W (110), bare, H2 adsorbed on a full inhibitor layer of (dimethylamino)trimethylsilane (bound by SiMe3(NMe2) → SiC5H14N* + ½ H2; 2.0 per nm²), 10 Pa gas pressure, 1.48 nm² cell; transition-state theory on rev-vdW-DF2//r2SCAN+rVV10 (remark: r2SCAN+rVV10 missed its lab check on layers' densities and losses); log10 of the equilibrium fractional coverage by the intact molecule, ignoring reactions (250 °C) -6.8
a-HfO2 (6.7 OH/nm²), Si3H8 adsorbed, 10 Pa gas pressure, 1.19 nm² cell; transition-state theory on rev-vdW-DF2//r2SCAN+rVV10 (remark: not checked against measurements; one patch of a glass that a learned potential made); log10 of the equilibrium fractional coverage by the intact molecule, ignoring reactions (250 °C) -7.5
clean NiSi(010) facet (space group No. 62 in the Pnma setting, shortest lattice vector b), tricarbonyl(trimethylenemethane)ruthenium adsorbed on a full inhibitor layer of butanethiol (bound by BuSH → C4H9S* + H*; 4.4 per nm²), 10 Pa gas pressure, 1.13 nm² cell; transition-state theory on r2SCAN+rVV10 (remark: not checked against measurements; the slab has a lower form; with estimated vibrations); log10 of the equilibrium fractional coverage by the intact molecule, ignoring reactions (250 °C) -8.8
bare Ru(0001), tris(acetylacetonato)iridium adsorbed, 1.57 nm² cell, gas at 10 Pa; transition-state theory on optB88-vdW//r2SCAN+rVV10 (remark: not checked against measurements; crowded by its periodic images; the adsorbed molecule has a nearly broken bond); log10 of the equilibrium fractional coverage by the intact molecule, ignoring reactions (250 °C) 0.0
pristine TiN(100), tricarbonyl(1,3-cyclohexadiene)ruthenium adsorbed on a full inhibitor layer of 3-hexyne (bound by hexyne → C6H9* + ½ H2; 2.8 per nm²), 10 Pa gas pressure, 1.78 nm² cell; transition-state theory on r2SCAN+rVV10 (remark: not checked against measurements; with estimated vibrations); log10 of the equilibrium fractional coverage by the intact molecule, ignoring reactions (250 °C) -9.9
4H-SiC(0001) surface with one OH group bonded to each topmost Si, tricarbonyl(2,3-dimethylbutadiene)ruthenium adsorbed, 10 Pa gas pressure, 0.98 nm² cell; transition-state theory on r2SCAN+rVV10 (remark: not checked against measurements; on the hexagonally stacked one of this polytype's two terraces); log10 of the equilibrium fractional coverage by the intact molecule, ignoring reactions (250 °C) -8.9
a-SiO2 (4.1 OH/nm²), HfCl4 adsorbed on a full inhibitor layer of (dimethylamino)dimethyl(3,3,3-trifluoropropyl)silane (bound by SiMe2(C2H4CF3)(NMe2) + H* → SiC5H10F3* + C2H7N; 2.1 per nm²), less one molecule per cell,, 10 Pa gas pressure, 1.45 nm² cell; transition-state theory on r2SCAN+rVV10 (remark: not checked against measurements; one patch of a glass that a learned potential made; the slab has a lower form; with estimated vibrations); log10 of the equilibrium fractional coverage by the intact molecule, ignoring reactions (250 °C) -4.7
amorphous Ta2O5 with 4.7 OH per nm², carrying the product of O-H* + Mo(NMe2)4 → O-Mo(NMe2)3* + HNMe2 (with further changes of bonds), H2 adsorbed, 10 Pa gas pressure, 1.27 nm² cell; transition-state theory on optB88-vdW//r2SCAN+rVV10 (remark: not checked against measurements; one patch of a glass that a learned potential made; the precursor's own reaction is doubtful; the slab has a lower form); log10 of the equilibrium fractional coverage by the intact molecule, ignoring reactions (250 °C) -7.5
amorphous Si3N4 with surface densities of 4.3 NH2 and 4.3 NH per nm², tricarbonyl(trimethylenemethane)ruthenium adsorbed on a full inhibitor layer of 1,2-ethanedithiol (bound by ethanedithiol + NH2* → C2H5S2* + NH3; 3.4 per nm²), less one molecule per cell,, 10 Pa gas pressure, 1.16 nm² cell; transition-state theory on ωB97M-V//r2SCAN+rVV10 (remark: not checked against measurements; one patch of a glass that a learned potential made; the reference layer relaxed to a lower form; the slab has a lower form; with estimated vibrations); log10 of the equilibrium fractional coverage by the intact molecule, ignoring reactions (250 °C) -5.8
hydroxylated monoclinic ZrO2(-111), with 4.5 bridging OH per nm², carrying the product of O-H* + MoCp2H2 → O-MoH2(C5H5)* + CpH, H2 adsorbed, 10 Pa gas pressure, 1.33 nm² cell; transition-state theory on r2SCAN+rVV10 (remark: not checked against measurements); log10 of the equilibrium fractional coverage by the intact molecule, ignoring reactions (250 °C) -7.8
Cu (111), bare, tricarbonyl(1,3-cyclohexadiene)ruthenium adsorbed on a full inhibitor layer of butanethiol (bound by BuSH → C4H9S* + ½ H2; 6.1 per nm²), 10 Pa gas pressure, 1.48 nm² cell; transition-state theory on optB88-vdW//r2SCAN+rVV10 (remark: not checked against measurements; with estimated vibrations); log10 of the equilibrium fractional coverage by the intact molecule, ignoring reactions (250 °C) -9.9
Mo (110), bare, Si(NCO)4 adsorbed on a full inhibitor layer of aniline (bound by aniline → C6H6N* + ½ H2; 2.6 per nm²), less one molecule per cell,, 10 Pa gas pressure, 1.54 nm² cell; transition-state theory on rev-vdW-DF2//r2SCAN+rVV10 (remark: not checked against measurements; with estimated vibrations); log10 of the equilibrium fractional coverage by the intact molecule, ignoring reactions (250 °C) 0.0
a-WO3 surface (4.1 OH nm⁻²) representing the native oxide of tungsten, bis(ethylcyclopentadienyl)ruthenium adsorbed on a full inhibitor layer of 3-hexyne (bound by hexyne + H* → C6H11*; 2.7 per nm²), less one molecule per cell,, 10 Pa gas pressure, 1.46 nm² cell; transition-state theory on r2SCAN+rVV10 (remark: not checked against measurements; one patch of a glass that a learned potential made; with estimated vibrations); log10 of the equilibrium fractional coverage by the intact molecule, ignoring reactions (250 °C) -6.1
Si(100)-(2×1), with one NH2 and one H on each dimer, and every NH2 on the same side of the row, RuO4 adsorbed, 1.18 nm² cell, gas at 10 Pa; transition-state theory on optB88-vdW//r2SCAN+rVV10 (remark: not checked against measurements; a lower, reacted state exists; an electron probably moves on adsorption); log10 of the equilibrium fractional coverage by the intact molecule, ignoring reactions (250 °C) -3.7
GaN(0001) with a mixed 3:1 OH:H2O termination, one group on every top Ga atom, RuO4 adsorbed, 10 Pa gas pressure, 1.05 nm² cell; transition-state theory on r2SCAN+rVV10 (remark: not checked against measurements; the polar slab has an unscreened field; the slab has a lower form); log10 of the equilibrium fractional coverage by the intact molecule, ignoring reactions (250 °C) -7.8
Ir (111), bare, MoCl5 adsorbed on a full inhibitor layer of (dimethylamino)trimethylsilane (bound by SiMe3(NMe2) → SiC5H14N* + ½ H2; 1.9 per nm²), less one molecule per cell,, 10 Pa gas pressure, 1.59 nm² cell; transition-state theory on r2SCAN+rVV10 (remark: not checked against measurements; with estimated vibrations); log10 of the equilibrium fractional coverage by the intact molecule, ignoring reactions (400 °C) 0.0
a-Al2O3 (7.2 OH/nm²), bis(acetylacetonato)dioxomolybdenum adsorbed on a full inhibitor layer of acetic acid (bound by AcOH + OH* → C2H3O2* + H2O; 5.4 per nm²), 10 Pa gas pressure, 1.11 nm² cell; transition-state theory on rev-vdW-DF2//r2SCAN+rVV10 (remark: not checked against measurements; crowded by its periodic images; one patch of a glass that a learned potential made; the reference layer relaxed to a lower form; the slab has a lower form; with estimated vibrations); log10 of the equilibrium fractional coverage by the intact molecule, ignoring reactions (250 °C) -7.9
hydroxylated hexagonal La2O3(0001), with 10.0 OH per nm², HfCl4 adsorbed on a full inhibitor layer of butanethiol (bound by BuSH + OH* → C4H9S* + H2O; 5.8 per nm²), less one molecule per cell,, 1.20 nm² cell, gas at 10 Pa; transition-state theory on r2SCAN+rVV10 (remark: not checked against measurements; the slab has a lower form; the surface has many forms, and lower ones may exist; with estimated vibrations); log10 of the equilibrium fractional coverage by the intact molecule, ignoring reactions (250 °C) -8.1
bare Pt(111), tricarbonyl(trimethylenemethane)ruthenium adsorbed on a full inhibitor layer of acetic acid (bound by AcOH → C2H3O2* + ½ H2; 7.2 per nm²), 1.67 nm² cell, gas at 10 Pa; transition-state theory on optB88-vdW//r2SCAN+rVV10 (remark: not checked against measurements; with estimated vibrations); log10 of the equilibrium fractional coverage by the intact molecule, ignoring reactions (250 °C) -10.2
amorphous-like RuO2 layer on Ru(0001) with 3.8 surface OH per nm² (modelling Ru's native oxide), tricarbonyl(trimethylenemethane)ruthenium adsorbed on a full inhibitor layer of butylphosphonic acid (bound by BuPO3H2 + OH* → PC4H10O3* + H2O; 3.8 per nm²), less one molecule per cell,, 10 Pa gas pressure, 1.57 nm² cell; transition-state theory on optB88-vdW//r2SCAN+rVV10 (remark: not checked against measurements; its electronic state is in doubt; one patch of a glass that a learned potential made; the reference layer relaxed to a lower form; with estimated vibrations); log10 of the equilibrium fractional coverage by the intact molecule, ignoring reactions (250 °C) -7.0
bare CoSi2(111), ending in a Si-Co-Si trilayer, tetrakis(dimethylamido)hafnium adsorbed on a full inhibitor layer of (dimethylamino)trimethylsilane (bound by SiMe3(NMe2) → SiC5H14N* + H*; 2.7 per nm²), 1.10 nm² cell, gas at 10 Pa; transition-state theory on optB88-vdW//r2SCAN+rVV10 (remark: not checked against measurements; with estimated vibrations); log10 of the equilibrium fractional coverage by the intact molecule, ignoring reactions (250 °C) -6.6
AlN(0001), with NH2 on three in four of the top Al atoms and NH3 on the rest, carrying the product of Ru(PhEt)(Et-chd) → Ru(PhEt)* + Et-chd, H2 adsorbed, 10 Pa gas pressure, 1.00 nm² cell; transition-state theory on rev-vdW-DF2//r2SCAN+rVV10 (remark: not checked against measurements; includes a rearrangement of the surface; the polar slab has an unscreened field; the precursor's own reaction is doubtful); log10 of the equilibrium fractional coverage by the intact molecule, ignoring reactions (250 °C) -6.8
OH-covered wurtzite CoO(0001) (5.7 bridging OH/nm²) as a model for the native oxide on Co, ethanol adsorbed, 10 Pa gas pressure, 1.40 nm² cell; transition-state theory on rev-vdW-DF2//r2SCAN+rVV10 (remark: not checked against measurements; includes a rearrangement of the surface; this method nearly closes the oxide's gap); log10 of the equilibrium fractional coverage by the intact molecule, ignoring reactions (250 °C) -2.3